compound & system & functional & remark & result \\
\hline
bare (110) surface of RuAl & ordered monolayer of the phosphonic acid C11H26NO3P (R-PO(OH)2 → RPO3H* + ½ H2, R = 11-aminoundecyl), 3.99 × 10¹⁴ molecules/cm², 1 per cell & BEEF-vdW on rev-vdW-DF2 geometries & not checked against measurements; r2SCAN+rVV10's magnetism here may be an artefact & monolayer formation energy per molecule from the uncoated substrate and the vapor (negative values favorable) -2.19 eV; surface work function prior to functionalisation 4.90 eV \\
clean rutile SnO2(110) slab & ordered monolayer of the phosphonic acid C11H25O4P (R-PO(OH)2 → RPO3H* + H*, R = 11-hydroxyundecyl, H* on a surface anion), 3.11 × 10¹⁴ molecules/cm², 2 per cell & optB88-vdW on rev-vdW-DF2 geometries & not checked against measurements; sensitive to the slab's thickness; a proton has passed between the heads, so the equation gives their average form & monolayer formation energy per molecule from the uncoated substrate and the vapor (negative values favorable) -4.70 eV \\
bare m-ZrO2(001) surface & ordered monolayer of the phosphonic acid C8H19O3P (R-PO(OH)2 → RPO3H* + H*, R = octyl, H* on a surface anion), 3.73 × 10¹⁴ molecules/cm², 1 per cell & r2SCAN+rVV10 on rev-vdW-DF2 geometries & not checked against measurements; the surface may rebuild to a lower form & monolayer formation energy per molecule from the uncoated substrate and the vapor (negative values favorable) -4.18 eV \\
Ni(111) (clean surface) & ordered monolayer of the carboxylic acid C7H5F9O2 (R-COOH → RCOO* + ½ H2, R = 1H,1H,2H,2H-perfluorohexyl), 2.4 × 10¹⁴ molecules/cm², 1 per cell & optB88-vdW on rev-vdW-DF2 geometries & not checked against measurements & monolayer formation energy per molecule from the uncoated substrate and the vapor (negative values favorable) -1.62 eV \\
Mo(110) (clean surface) & ordered monolayer of the thiol C6HF5S (R-SH → RS* + ½ H2, R = pentafluorophenyl), 3.58 × 10¹⁴ molecules/cm², 2 per cell & BEEF-vdW on rev-vdW-DF2 geometries & not checked against measurements & monolayer formation energy per molecule from the uncoated substrate and the vapor (negative values favorable) -2.49 eV; surface work function prior to functionalisation 4.80 eV \\
Re(0001) (clean surface) & ordered monolayer of the thiol C4H10S (R-SH → RS* + ½ H2, R = butyl), 5.08 × 10¹⁴ molecules/cm², 1 per cell & BEEF-vdW on rev-vdW-DF2 geometries & not checked against measurements & monolayer formation energy per molecule from the uncoated substrate and the vapor (negative values favorable) -1.84 eV; surface work function prior to functionalisation 5.23 eV \\
clean rutile GeO2(110) slab & ordered monolayer of the sulfonic acid C12H26O3S (R-SO3H → RSO3* + H*, R = dodecyl, H* on a surface anion), 2.8 × 10¹⁴ molecules/cm², 1 per cell & r2SCAN+rVV10 on rev-vdW-DF2 geometries & not checked against measurements; sensitive to the slab's thickness & monolayer formation energy per molecule from the uncoated substrate and the vapor (negative values favorable) -3.60 eV \\
Rh(111) (clean surface) & ordered monolayer of the phosphonic acid C12H11O3P (R-PO(OH)2 → RPO3H* + ½ H2, R = biphenyl-4-yl), 4.02 × 10¹⁴ molecules/cm², 2 per cell & BEEF-vdW on rev-vdW-DF2 geometries & not checked against measurements & monolayer formation energy per molecule from the uncoated substrate and the vapor (negative values favorable) -1.60 eV; surface work function prior to functionalisation 5.36 eV \\
Cu(100) (clean surface) & ordered monolayer of the thiol C7H8S (R-SH → RS* + ½ H2, R = benzyl), 5.26 × 10¹⁴ molecules/cm², 2 per cell & BEEF-vdW on rev-vdW-DF2 geometries & not checked against measurements; without the metal adatoms that real thiolates bind & monolayer formation energy per molecule from the uncoated substrate and the vapor (negative values favorable) -1.03 eV \\
Ru(0001) (clean surface) & ordered monolayer of the phosphonic acid C6H6F9O3P (R-PO(OH)2 → RPO3H* + ½ H2, R = 1H,1H,2H,2H-perfluorohexyl), 3.17 × 10¹⁴ molecules/cm², 2 per cell & optB88-vdW on rev-vdW-DF2 geometries & not checked against measurements & monolayer formation energy per molecule from the uncoated substrate and the vapor (negative values favorable) -2.76 eV \\
Al(111) (clean surface) & ordered monolayer of the alcohol C12H26O (R-OH → RO* + ½ H2, R = dodecyl), 3.63 × 10¹⁴ molecules/cm², 1 per cell & optB88-vdW on rev-vdW-DF2 geometries & not checked against measurements; a thicker slab binds a little more weakly & monolayer formation energy per molecule from the uncoated substrate and the vapor (negative values favorable) -2.50 eV \\
bare β-Ga2O3(010) & ordered monolayer of the carboxylic acid C11H5F17O2 (R-COOH → RCOO* + H*, R = 1H,1H,2H,2H-perfluorodecyl, H* on a surface anion), 2.91 molecules per nm², 2 per cell & optB88-vdW on rev-vdW-DF2 geometries & not checked against measurements; the uncoated surface has a lower, rebuilt form & monolayer formation energy per molecule from the uncoated substrate and the vapor (negative values favorable) -3.79 eV \\
bare (10-10) surface of AlN & ordered monolayer of the carboxylic acid C19H38O2 (R-COOH → RCOO* + H*, R = octadecyl, H* on a surface anion), 2.59 × 10¹⁴ molecules/cm², 2 per cell & optB88-vdW on rev-vdW-DF2 geometries & not checked against measurements & monolayer formation energy per molecule from the uncoated substrate and the vapor (negative values favorable) -6.57 eV \\
bare β-Mo2N(001) & ordered monolayer of the carboxylic acid C19H38O2 (R-COOH → RCOO* + ½ H2, R = octadecyl), 5.54 molecules per nm², 1 per cell & BEEF-vdW on rev-vdW-DF2 geometries & not checked against measurements; r2SCAN+rVV10's magnetism here may be an artefact; the uncoated surface has a lower, rebuilt form & monolayer formation energy per molecule from the uncoated substrate and the vapor (negative values favorable) -2.98 eV \\
Pt(111) (clean surface) & ordered monolayer of the sulfonic acid C18H38O3S (R-SO3H → RSO3* + ½ H2, R = octadecyl), 4.28 × 10¹⁴ molecules/cm², 2 per cell & r2SCAN+rVV10 on rev-vdW-DF2 geometries & not checked against measurements; includes a rearrangement of the surface & monolayer formation energy per molecule from the uncoated substrate and the vapor (negative values favorable) -2.26 eV \\
bare (110) surface of NiAl & ordered monolayer of the amine C18H39N (R-NH2 → RNH2*, R = octadecyl), 3.46 × 10¹⁴ molecules/cm², 2 per cell & r2SCAN+rVV10 on rev-vdW-DF2 geometries & not checked against measurements & monolayer formation energy per molecule from the uncoated substrate and the vapor (negative values favorable) -2.29 eV; surface work function prior to functionalisation 4.88 eV \\